Simulation summary

Compound; Case; Method; Remark; Electron affinity from the bulk CBM, averaged over both surfaces [eV]
a free-standing (100) film of 6 cation layers cut from cubic (Fm-3m) HfO2; bare, held to its symmetry; r2SCAN+rVV10; "not checked against measurements; keeps its phase only while its symmetry is held; the k-mesh can miss a band edge"; 3.85
t-ZrO₂ (100) slab in vacuum (P42/nmc, 8 cation layers); indexed on a 3.6 × 3.6 × 5.2 Å cell, with 3 H2O taken up on each face per 37 Å² cell; one-shot HSE06 on r2SCAN+rVV10 orbitals and geometries; "not checked against measurements; some molecules are loosely bound and turn easily; sensitive to the arrangement of H; the k-mesh can miss a band edge"; 1.52
a free-standing (110) film of 10 cation layers cut from rock salt (Fm-3m) AlN; bare; one-shot HSE06 on r2SCAN+rVV10 orbitals and geometries; "not checked against measurements; the k-mesh can miss a band edge"; 0.08
a free-standing (11-20) film of 6 cation layers cut from α (corundum, R-3c) Ga2O3; indexed on a 5.0 × 5.0 × 13.4 Å cell, bare; one-shot HSE06 on r2SCAN+rVV10 orbitals and geometries; "not checked against measurements; the k-mesh can miss a band edge"; 4.57
freestanding (100)-oriented rutile TiO₂ (P42/mnm) film 6 cation layers thick; 2×2 cell, with 2 × (O added as a peroxide) on each face per 54 Å² cell; r2SCAN+rVV10; "not checked against measurements; the k-mesh can miss a band edge"; 5.54
t-Hf₀.₅Zr₀.₅O₂ (112) slab in vacuum (P42/nmc, 16 cation layers); indexed on a 3.6 × 3.6 × 5.2 Å cell, Hf and Zr in alternate planes, bare; r2SCAN+rVV10; "not checked against measurements; it may have no barrier to the lower form; only metastable; the k-mesh can miss a band edge"; 2.44
a free-standing (11-20) film of 4 cation layers cut from hexagonal (P-3m1) La2O3; indexed on a 3.9 × 3.9 × 6.1 Å cell, bare; one-shot HSE06 on r2SCAN+rVV10 orbitals and geometries; "not checked against measurements; the k-mesh can miss a band edge"; -0.40
freestanding MgO thin film with (210) surfaces and 16 cation layers derived from the Fm-3m rocksalt structure; 2×1 cell, with 4 H2O taken up on each face per 39 Å² cell; one-shot HSE06 on r2SCAN+rVV10 orbitals and geometries; "not checked against measurements; sensitive to the arrangement of H; the k-mesh can miss a band edge"; -1.69
freestanding GaN thin film with (100) surfaces and 6 cation layers derived from the Fm-3m rocksalt structure; bare; one-shot HSE06 on r2SCAN+rVV10 orbitals and geometries; "not checked against measurements; the k-mesh can miss a band edge"; 3.55